Calculations on the reaction Ru(EtCp)(NC4H4) → C11H12NRu* + H* (by C-H scission, on the surface's metal atoms; Ru(EtCp)(NC4H4) = (ethylcyclopentadienyl)(pyrrolyl)ruthenium) at a full inhibitor layer of acetic acid (bound by AcOH → C2H3O2* + ½ H2; 5.6 per nm²), less one molecule per cell, on TiN(100) (clean surface) (1.78 nm² cell, gas at 10 Pa) with transition-state theory on optB88-vdW//r2SCAN+rVV10 (remark: not checked against measurements; from a constrained structure, not a true saddle; with estimated vibrations) yield a log10 of the reactive sticking coefficient at 250 °C of -7.0.